| crystal | space group | functional | formation enthalpy [eV per atom] |
|---|---|---|---|
| intermetallic Ti2WAl | #225 | r2SCAN meta-GGA | -0.27 |